First-principles data

boron nitride in F-43m, B knock-on, bonded to 4 N, 184-atom cell at 0 K, kicked about 3° off [100], 53° from pointing at a bonded neighbour, on a line that passes 0.2 Å from the B atom 3.6 Å ahead, one trajectory after a recoil of 35.7 eV by r²SCAN (remark: not checked against measurements) → highest potential energy of any trajectory frame, referenced to the ideal crystal 27.09 eV
hafnium(IV) oxide, O knock-on, monoclinic baddeleyite structure, axes a < b < c, β = 99°, bonded to 3 Hf, 192-atom cell at 0 K, kicked about 3° off [100], 34° from pointing at a bonded neighbour, on a line that passes 1.1 Å from the O atom 2.8 Å ahead, one trajectory after a recoil of 27.1 eV by r²SCAN (remark: not checked against measurements) → highest potential energy of any trajectory frame, referenced to the ideal crystal 18.79 eV
InGaAs2, recoiling Ga atom, CuAu-ordered zinc blende structure, bonded to 4 As, 144-atom cell at 0 K, kicked along [0.32 -1 -0.62], 23° from pointing at a bonded neighbour, on a line that passes 1.0 Å from the As atom 2.3 Å ahead, one trajectory after a recoil of 24.8 eV by PBEsol on r2SCAN geometries (remark: not checked against measurements) → highest potential energy of any trajectory frame, referenced to the ideal crystal 17.44 eV
disilicon dinitride oxide, O knock-on, sinoite structure, axes c < b < a, bonded to 2 Si, 200-atom cell at 0 K, kicked along [-0.18 0.26 1], 61° from pointing at a bonded neighbour, on a line that passes 1.3 Å from the N atom 2.5 Å ahead, one trajectory after a recoil of 18.8 eV by r2SCAN molecular dynamics → ΔE_pot at 27.48 fs (relative to the pristine crystal) 11.96 eV, ΔE_pot at 41.64 fs (relative to the pristine crystal) 15.63 eV, ΔE_pot at 63.57 fs (relative to the pristine crystal) 12.51 eV, ΔE_pot at 92.56 fs (relative to the pristine crystal) 12.41 eV, ΔE_pot at 139.1 fs (relative to the pristine crystal) 12.69 eV, ΔE_pot at 208.52 fs (relative to the pristine crystal) 11.89 eV
silicon(IV) oxide, Si knock-on, α-quartz structure, bonded to 4 O, 180-atom cell at 0 K, kicked along [-0.41 0.18 0.24 -1], 51° from pointing at a bonded neighbour, on a line that passes 1.2 Å from the O atom 1.1 Å ahead, one trajectory after a recoil of 32.6 eV by r2SCAN molecular dynamics → ΔE_pot at 413.59 fs (relative to the pristine crystal) 14.18 eV
indium monophosphide in F-43m, P knock-on, bonded to 4 In, 144-atom cell at 0 K, kicked about 3° off [100], 52° from pointing at a bonded neighbour, on a line that passes 1.9 Å from the In atom 4.5 Å ahead, one trajectory after a recoil of 10.9 eV by r2SCAN molecular dynamics → ΔE_pot at 437.37 fs (relative to the pristine crystal) 7.88 eV, ΔE_pot at 651.29 fs (relative to the pristine crystal) 7.90 eV